Simulation summary

monoclinic HfO2, Si–Nb defect pair (SiHf–NbHf), N↑ − N↓ equivalent to 1 μB at q = +2 and 0 μB at q = +1 by DD-r²SCAN (remark: the same atoms are lower as another defect) → mass-weighted displacement ΔQ between the charge states (+2/+1) 3.25 amu^½ Å, largest displacement of an atom between the charge states (+2/+1) 0.23 Å
cubic Ni3Si in Pm-3m, Ta diffusion via vacancies, replacing nickel, with a nickel-site vacancy as its partner by RPBE on r²SCAN geometries (remark: not checked against measurements; an upper bound; activation energies built on it missed their lab check) → migration barrier (in all three dimensions) 0.85 eV, top of the highest hop in which the guest moves (above the lowest guest-vacancy pair) 0.43 eV
amorphous SiO2 with 1.4 × 10¹⁴ free OH groups/cm², etch step (*O)3Si(OH) + H2O(g) → (*O)2Si(OH)2 + *OH (H2O breaking the Si-O back bond, with a neighbouring group of the surface as the proton's relay), at the Si atom initially coordinated to four O atoms at 1.62, 1.64, 1.64 and 1.66 Å, breaking the 1.64 Å bond, 1.45 nm² supercell by HSE06-D3(BJ)//r²SCAN+rVV10 (remark: not checked against measurements; one patch of a glass that a learned potential made; one site of one small amorphous model; the surface is metastable, as it has a lower form) → adsorption energy before reaction (negative if bound) -1.00 eV, reaction energy (from the separated reactants to the product, at the best site found) -1.92 eV
pre-reactive complex in the gas-phase reaction of RhCl3 with CH3C(O)OH forming Rh(CH3C(O)O)Cl2 and HCl, spin singlet by ωB97X-D3(BJ) (remark: a ground state's spin is unsure) → entropy at 298 K and 1 bar relative to the separated reactants -170.8 J/(mol K)